cubic ordered GaAs0.25P0.75 (P-43m), 600 K by r2SCAN meta-GGA -> phonon frequency at which cumulative κ_lat reaches 50% of the total 60 1/cm, phonon frequency at which cumulative κ_lat reaches 90% of the total 116 1/cm